Calculated properties

orthorhombic ordered PbGe0.5Si0.5O4 (Cmm2)
functional: PBEsol
remark: without LO-TO splitting
maximum zone-center phonon frequency (no LO-TO splitting): 754 cm⁻¹